wurtzite boron phosphide (space group P63mc), (11-20) surface plane, film 8.0 angstroms in thickness / DFT-PBEsol (remark: doubtful: it includes the strain energy of another functional's geometry) / surface energy 1.8 J/m²
AlInSb2 (space group R3m), (11-20) surface plane, film 6.8 angstroms in thickness / PET-MAD-S 1.6 (machine-learned potential) / surface energy 0.6 J/m²